First-principles data

Within rVV10, C₁₃H₆F₄O₄Se (P2₁2₁2₁) is found to have a ρ_calc of 2.092 g/cm³, a mean NN distance of 1.286 Å, a cell parameter along the b axis of 7.354 Å, a cell length c of 26.44 Å and an average Se-site bond length (2 nearest neighbors) of 1.891 Å.
Within PBEsol, Ir₂BC (P6̄m2) is found to have a ρ_calc of 15.91 g/cm³, a mean NN distance of 2.160 Å, a lattice parameter a of 3.038 Å, a cell length c of 21.27 Å and an average Ir-site bond length (6 nearest neighbors) of 2.202 Å.
Within r2SCAN, YB6 (Pm-3m) (+1% biaxial strain in the (110) plane) is found to have a ρ_calc of 3.687 g/cm³, a mean NN distance of 1.827 Å, a min. B–1NN distance of 1.630 Å, a largest B–ligand distance in the first coordination shell of 1.751 Å and a relative change in the (110) interplanar spacing of -0.794 %. As measured, unstrained YB6 (cubic, Pm-3m) has a density of 3.72 g/cm³.
Within HSE06, VKBr₆ (F4̄3m) is found to have a ρ_calc of 3.322 g/cm³, a mean NN distance of 2.578 Å, a lattice parameter a of 10.44 Å and an average K-site bond length (12 nearest neighbors) of 3.697 Å.